Simulation summary

With r2SCAN, we obtain for Ga3Co2V in P4/mmm a total magnetic moment per atom of 0.00 μ_B/atom.
Calculations on GaBaLiAs2 in C2/m with r2SCAN yield an electric field gradient (EFG) Vzz at lithium nuclei of 0.056 ×10²¹ V/m², a ηQ(Li) of 0.62, an unsigned quadrupole coupling constant (QCC) of Li of 0.054 MHz, a highest zero-field quadrupole resonance frequency of the Li nuclei of 0.029 MHz, an electric field gradient (EFG) Vzz at barium nuclei of -5.36 ×10²¹ V/m² and a ηQ(Ba) of 0.66.